Calculated properties

According to PBE0-D4//rev-vdW-DF2, the sublimation Zr2(C6H15NSi)2(NMe2)4(s) → Zr2(C6H15NSi)2(NMe2)4(g) (C6H15NSi has SMILES CC(C)(C)[Si](C)(C)[N-2]) (molecular crystal, space group P21/c, 2 formula units per primitive cell) (remark: the same calculation in rev-vdW-DF2 missed its lab check on differences between like compounds) has a static sublimation energy (no vibrations) of 124.9 kJ/mol, a sublimation enthalpy at 298 K of 121.7 kJ/mol and a D4 dispersion part of the static sublimation energy of 151.4 kJ/mol.

At the r²SCAN-D4//rev-vdW-DF2 level, the sublimation Al2(C7H17N2)2H4(s) → Al2(C7H17N2)2H4(g) (C7H17N2 has SMILES CN(C)CC(C)(C)C[NH-]) (molecular crystal, space group P21/c, 2 formula units per primitive cell, hypothetical packing copied from the Ga analogue) (remark: the same calculation in rev-vdW-DF2 missed its lab check on differences between like compounds) shows a static sublimation energy (no vibrations) of 80.2 kJ/mol, a sublimation enthalpy at 298 K (estimated as the static energy minus 2RT) of 75.2 kJ/mol and a D4 dispersion part of the static sublimation energy of 77.4 kJ/mol.

At the r²SCAN+rVV10//rev-vdW-DF2 level, solid SiBr4 (molecular crystal, space group Pa-3, 8 formula units per primitive cell) (remark: the same calculation in rev-vdW-DF2 missed its lab check on differences between like compounds) shows a static sublimation energy (no vibrations) of 59.4 kJ/mol and a sublimation enthalpy at 298 K of 54.5 kJ/mol.

According to PBE0-D4//rev-vdW-DF2, the sublimation 1/2 Ta2Cl10(s) → TaCl5(g) (molecular crystal, space group C2/m, 3 formula units per primitive cell) (remark: the same calculation in rev-vdW-DF2 missed its lab check on differences between like compounds) has a static sublimation energy (no vibrations) of 77.8 kJ/mol and a sublimation enthalpy at 298 K of 72.9 kJ/mol.

At the r²SCAN+rVV10//rev-vdW-DF2 level, solid C12H32GeN4 (SMILES CC(C)[NH][Ge]([NH]C(C)C)([NH]C(C)C)[NH]C(C)C) (molecular crystal, space group C2, 1 formula unit per primitive cell, hypothetical packing copied from the Si analogue) (remark: the same calculation in rev-vdW-DF2 missed its lab check on differences between like compounds) shows a static sublimation energy (no vibrations) of 141.8 kJ/mol and a sublimation enthalpy at 298 K (estimated as the static energy minus 2RT) of 136.9 kJ/mol.

At the r²SCAN+rVV10//rev-vdW-DF2 level, solid Ga(iPr-amd)3 (molecular crystal, space group R3, 1 formula unit per primitive cell, hypothetical packing copied from the In analogue, an ordered model of a disordered crystal) (remark: the same calculation in rev-vdW-DF2 missed its lab check on differences between like compounds) shows a static sublimation energy (no vibrations) of 150.8 kJ/mol and a sublimation enthalpy at 298 K of 147.4 kJ/mol.

At the r²SCAN-D4//rev-vdW-DF2 level, the sublimation 1/2 Y2(C4H14NSi2)6(s) → YC12H42N3Si6(g) (C4H14NSi2 has SMILES C[SiH](C)[N-][SiH](C)C) (molecular crystal, space group P-1, 2 formula units per primitive cell) (remark: the same calculation in rev-vdW-DF2 missed its lab check on differences between like compounds) shows a static sublimation energy (no vibrations) of 153.3 kJ/mol and a sublimation enthalpy at 298 K of 145.9 kJ/mol.

At the r²SCAN+rVV10//rev-vdW-DF2 level, the sublimation 1/2 Ga2(NEt2)2(tBu)2Cl2(s) → GaC8ClH19N(g) (molecular crystal, space group P-1, 1 formula unit per primitive cell) (remark: the same calculation in rev-vdW-DF2 missed its lab check on differences between like compounds) shows a static sublimation energy (no vibrations) of 183.0 kJ/mol and a sublimation enthalpy at 298 K of 177.2 kJ/mol.

At the r²SCAN-D4//rev-vdW-DF2 level, solid In(Me)3 (molecular crystal, space group R3) (remark: the same calculation in rev-vdW-DF2 missed its lab check on differences between like compounds) shows a static sublimation energy (no vibrations) of 73.6 kJ/mol, a sublimation enthalpy at 298 K of 65.7 kJ/mol and a D4 dispersion part of the static sublimation energy of 23.5 kJ/mol.

According to rev-vdW-DF2, solid Ta(C5Me5)(CH2tBu)2(NtBu) (CH2tBu has SMILES CC(C)(C)[CH2-]) (molecular crystal, space group P21/c, 4 formula units per primitive cell) (remark: this method missed its lab check on differences between like compounds; this functional's sublimation energies depend on the pseudopotentials) has a static sublimation energy (no vibrations) of 139.3 kJ/mol, a sublimation enthalpy at 298 K (estimated as the static energy minus 2RT) of 134.4 kJ/mol, an energy to separate the crystal into unrelaxed molecules of 142.6 kJ/mol and an energy change of a free molecule on relaxing from its shape in the crystal of -3.3 kJ/mol.

According to PBE0-D4//rev-vdW-DF2, the sublimation 1/2 Zn2(C11H17)2(s) → ZnC11H17(g) (C11H17 has SMILES CCc1c(C)c(C)[c-](C)c1C) (molecular crystal, space group P-1, 2 formula units per primitive cell) (remark: the same calculation in rev-vdW-DF2 missed its lab check on differences between like compounds) has a static sublimation energy (no vibrations) of 224.3 kJ/mol and a sublimation enthalpy at 298 K (estimated as the static energy minus 2RT) of 219.4 kJ/mol.

According to PBE0-D4//rev-vdW-DF2, solid Cr(CH2SiMe3)4 (CH2SiMe3 has SMILES C[Si](C)(C)[CH2-]) (molecular crystal, space group C2/c, 2 formula units per primitive cell, an ordered model of a disordered crystal) (remark: the same calculation in rev-vdW-DF2 missed its lab check on differences between like compounds) has a static sublimation energy (no vibrations) of 94.5 kJ/mol, a sublimation enthalpy at 298 K (estimated as the static energy minus 2RT) of 89.6 kJ/mol and a D4 dispersion part of the static sublimation energy of 138.7 kJ/mol.

According to PBE0-D4//rev-vdW-DF2, solid Al(tBu)3 (molecular crystal, space group P21/c, 8 formula units per primitive cell, an ordered model of a disordered crystal) (remark: the same calculation in rev-vdW-DF2 missed its lab check on differences between like compounds) has a static sublimation energy (no vibrations) of 77.7 kJ/mol, a sublimation enthalpy at 298 K (estimated as the static energy minus 2RT) of 72.8 kJ/mol and a D4 dispersion part of the static sublimation energy of 88.2 kJ/mol.

According to r²SCAN+rVV10//rev-vdW-DF2, crystalline RhF6 (molecular crystal, space group Pnma, 4 formula units per primitive cell, hypothetical packing copied from the Ir analogue) (remark: the same calculation in rev-vdW-DF2 missed its lab check on differences between like compounds) has a static sublimation energy (no vibrations) of 55.1 kJ/mol and a sublimation enthalpy at 298 K of 50.1 kJ/mol.

At the rev-vdW-DF2 level, solid Si3O3Cl6 (SMILES Cl[Si]1(Cl)O[Si](Cl)(Cl)O[Si](Cl)(Cl)O1) (molecular crystal, space group P-1, 2 formula units per primitive cell) (remark: this method missed its lab check on differences between like compounds; this functional's sublimation energies depend on the pseudopotentials) shows a static sublimation energy (no vibrations) of 84.0 kJ/mol, a sublimation enthalpy at 298 K of 79.3 kJ/mol, an energy to separate the crystal into unrelaxed molecules of 84.3 kJ/mol and an energy change of a free molecule on relaxing from its shape in the crystal of -0.3 kJ/mol.

At the rev-vdW-DF2 level, solid V(thd)2O (molecular crystal, space group P21, 2 formula units per primitive cell, an ordered model of a disordered crystal) (remark: this method missed its lab check on differences between like compounds; this functional's sublimation energies depend on the pseudopotentials) shows a static sublimation energy (no vibrations) of 149.1 kJ/mol, a sublimation enthalpy at 298 K (estimated as the static energy minus 2RT) of 144.1 kJ/mol, an energy to separate the crystal into unrelaxed molecules of 161.9 kJ/mol and an energy change of a free molecule on relaxing from its shape in the crystal of -12.8 kJ/mol.

At the r²SCAN+rVV10//rev-vdW-DF2 level, the sublimation Zr2(acac)2(OiPr)6(s) → Zr2(acac)2(OiPr)6(g) (molecular crystal, space group P-1, 1 formula unit per primitive cell) (remark: the same calculation in rev-vdW-DF2 missed its lab check on differences between like compounds; the volume may be wrong, to judge by measurements) shows a static sublimation energy (no vibrations) of 171.9 kJ/mol and a sublimation enthalpy at 298 K of 170.2 kJ/mol.

According to PBE0-D4//rev-vdW-DF2, solid Ta(C5H15N2Si)2(C6F5N)Cl (C5H15N2Si has SMILES CN(C)[N-][Si](C)(C)C, C6F5N has SMILES [N-2]c1c(F)c(F)c(F)c(F)c1F) (molecular crystal, space group P21/c, 4 formula units per primitive cell) (remark: the same calculation in rev-vdW-DF2 missed its lab check on differences between like compounds) has a static sublimation energy (no vibrations) of 128.8 kJ/mol, a sublimation enthalpy at 298 K (estimated as the static energy minus 2RT) of 123.8 kJ/mol and a D4 dispersion part of the static sublimation energy of 130.8 kJ/mol.

At the r²SCAN+rVV10//rev-vdW-DF2 level, solid Ga(C3H9As)Br3 (C3H9As has SMILES C[As](C)C) (molecular crystal, space group P21/m, 2 formula units per primitive cell) (remark: the same calculation in rev-vdW-DF2 missed its lab check on differences between like compounds) shows a static sublimation energy (no vibrations) of 115.5 kJ/mol and a sublimation enthalpy at 298 K of 111.2 kJ/mol.

At the r²SCAN-D4//rev-vdW-DF2 level, solid Ti(C11H19NSi)Cl2 (C11H19NSi has SMILES CC(C)(C)[N-][Si](C)(C)c1ccc[cH-]1) (molecular crystal, space group P-1, 2 formula units per primitive cell, an ordered model of a disordered crystal) (remark: the same calculation in rev-vdW-DF2 missed its lab check on differences between like compounds) shows a static sublimation energy (no vibrations) of 93.5 kJ/mol, a sublimation enthalpy at 298 K (estimated as the static energy minus 2RT) of 88.5 kJ/mol and a D4 dispersion part of the static sublimation energy of 58.8 kJ/mol.

At the PBE0-D4//rev-vdW-DF2 level, the sublimation 1/4 Cu4(C6H15SSi)4(s) → CuC6H15SSi(g) (C6H15SSi has SMILES CC(C)(C)[Si](C)(C)[S-]) (molecular crystal, space group P-1, 2 formula units per primitive cell) (remark: the same calculation in rev-vdW-DF2 missed its lab check on differences between like compounds) shows a static sublimation energy (no vibrations) of 267.5 kJ/mol and a sublimation enthalpy at 298 K (estimated as the static energy minus 2RT) of 262.6 kJ/mol.

According to r²SCAN-D4//rev-vdW-DF2, solid Al2(C8H5F3NO)2(OtBu)4 (C8H5F3NO has SMILES [O-]C(=Cc1ccccn1)C(F)(F)F) (molecular crystal, space group P21/c, 4 formula units per primitive cell) (remark: the same calculation in rev-vdW-DF2 missed its lab check on differences between like compounds) has a static sublimation energy (no vibrations) of 149.2 kJ/mol, a sublimation enthalpy at 298 K (estimated as the static energy minus 2RT) of 144.3 kJ/mol and a D4 dispersion part of the static sublimation energy of 104.2 kJ/mol.

At the rev-vdW-DF2 level, solid Mo(C5H4tBu)2O (molecular crystal, space group C2/c, 2 formula units per primitive cell) (remark: this method missed its lab check on differences between like compounds; this functional's sublimation energies depend on the pseudopotentials) shows a static sublimation energy (no vibrations) of 125.1 kJ/mol, a sublimation enthalpy at 298 K (estimated as the static energy minus 2RT) of 120.2 kJ/mol, an energy to separate the crystal into unrelaxed molecules of 131.9 kJ/mol and an energy change of a free molecule on relaxing from its shape in the crystal of -6.8 kJ/mol.

At the r²SCAN+rVV10//rev-vdW-DF2 level, solid Zn(tmeda)Cl2 (molecular crystal, space group P21/c, 4 formula units per primitive cell) (remark: the same calculation in rev-vdW-DF2 missed its lab check on differences between like compounds) shows a static sublimation energy (no vibrations) of 132.0 kJ/mol and a sublimation enthalpy at 298 K of 126.1 kJ/mol.

According to r²SCAN+rVV10//rev-vdW-DF2, solid Cu(C5H2F7N2)2 (C5H2F7N2 has SMILES N=C(C(F)=C([NH-])C(F)(F)F)C(F)(F)F) (molecular crystal, space group P21/c, 2 formula units per primitive cell) (remark: the same calculation in rev-vdW-DF2 missed its lab check on differences between like compounds) has a static sublimation energy (no vibrations) of 159.9 kJ/mol and a sublimation enthalpy at 298 K of 155.7 kJ/mol.

At the r²SCAN+rVV10//rev-vdW-DF2 level, the sublimation Sn3(Me)6S3(s) → Sn3(Me)6S3(g) (molecular crystal, space group P21/c, 8 formula units per primitive cell) (remark: the same calculation in rev-vdW-DF2 missed its lab check on differences between like compounds) shows a static sublimation energy (no vibrations) of 119.7 kJ/mol and a sublimation enthalpy at 298 K (estimated as the static energy minus 2RT) of 114.8 kJ/mol.

At the rev-vdW-DF2 level, solid Zn(C8H11N2)(Et) (C8H11N2 has SMILES CC(C)N=Cc1ccc[n-]1) (molecular crystal, space group P21/c, 4 formula units per primitive cell) (remark: this method missed its lab check on differences between like compounds; this functional's sublimation energies depend on the pseudopotentials) shows a static sublimation energy (no vibrations) of 105.1 kJ/mol, a sublimation enthalpy at 298 K (estimated as the static energy minus 2RT) of 100.1 kJ/mol, an energy to separate the crystal into unrelaxed molecules of 116.8 kJ/mol and an energy change of a free molecule on relaxing from its shape in the crystal of -11.7 kJ/mol.

At the r²SCAN-D4//rev-vdW-DF2 level, solid Ru(C5H6ClO2)3 (C5H6ClO2 has SMILES CC(=O)C(Cl)=C(C)[O-]) (molecular crystal, space group C2/c, 2 formula units per primitive cell, hypothetical packing copied from the Fe analogue) (remark: the same calculation in rev-vdW-DF2 missed its lab check on differences between like compounds) shows a static sublimation energy (no vibrations) of 136.7 kJ/mol, a sublimation enthalpy at 298 K (estimated as the static energy minus 2RT) of 131.7 kJ/mol and a D4 dispersion part of the static sublimation energy of 92.7 kJ/mol.

According to rev-vdW-DF2, solid Pd(C8H8F6NO2)2 (C8H8F6NO2 has SMILES COCCN=C(C=C([O-])C(F)(F)F)C(F)(F)F) (molecular crystal, space group P-1, 2 formula units per primitive cell, an ordered model of a disordered crystal) (remark: this method missed its lab check on differences between like compounds; this functional's sublimation energies depend on the pseudopotentials) has a static sublimation energy (no vibrations) of 139.7 kJ/mol, a sublimation enthalpy at 298 K (estimated as the static energy minus 2RT) of 134.7 kJ/mol, an energy to separate the crystal into unrelaxed molecules of 150.1 kJ/mol and an energy change of a free molecule on relaxing from its shape in the crystal of -10.4 kJ/mol.

According to r²SCAN+rVV10//rev-vdW-DF2, solid C4H16B2N2 (SMILES C[N+]1(C)[BH2-][N+](C)(C)[BH2-]1) (molecular crystal, space group P-1, 1 formula unit per primitive cell) (remark: the same calculation in rev-vdW-DF2 missed its lab check on differences between like compounds) has a static sublimation energy (no vibrations) of 74.1 kJ/mol and a sublimation enthalpy at 298 K of 69.0 kJ/mol.

According to rev-vdW-DF2, solid Y(C12H19N2)(C5H5)2 (C12H19N2 has SMILES CC(C)[N-]C(NC(C)C)=C1C=CC=C1) (molecular crystal, space group P21/c, 4 formula units per primitive cell) (remark: this method missed its lab check on differences between like compounds; this functional's sublimation energies depend on the pseudopotentials) has a static sublimation energy (no vibrations) of 149.8 kJ/mol, a sublimation enthalpy at 298 K (estimated as the static energy minus 2RT) of 144.8 kJ/mol, an energy to separate the crystal into unrelaxed molecules of 159.0 kJ/mol and an energy change of a free molecule on relaxing from its shape in the crystal of -9.3 kJ/mol.

At the PBE0-D4//rev-vdW-DF2 level, solid W(C20H30Si)H2 (C20H30Si has SMILES Cc1c(C)c(C)[c-]([Si](C)(C)[c-]2c(C)c(C)c(C)c2C)c1C) (molecular crystal, space group P-1, 4 formula units per primitive cell) (remark: the same calculation in rev-vdW-DF2 missed its lab check on differences between like compounds) shows a static sublimation energy (no vibrations) of 116.4 kJ/mol, a sublimation enthalpy at 298 K (estimated as the static energy minus 2RT) of 111.4 kJ/mol and a D4 dispersion part of the static sublimation energy of 130.1 kJ/mol.